With DFT (PBEsol), we obtain for Hf₅Se in C2/m, #12 a density of states within about 0.2 eV of the Fermi level of 1.006 states/eV per atom. With r²SCAN+SOC, we obtain for Pt2Mo-type VNi2 in Immm a density of states within about 0.2 eV of the Fermi level of 0.823 states/eV per atom. Calculations on C15 Ir₂Nd with AM05+U yield a density of states within about 0.2 eV of the Fermi level of 1.572 states/eV per atom, a spin polarisation near the Fermi level of 58.98 % and a largest spin moment on one atom of 3.335 μB. Calculations on AlAgTe₂ in R3̄m, #166 (lattice fixed to that of InAlTe₂) with DFT (LDA) yield a density of states within about 0.2 eV of the Fermi level of 0.460 states/eV per atom and a mean Fermi velocity of 4.859 10⁵ m/s.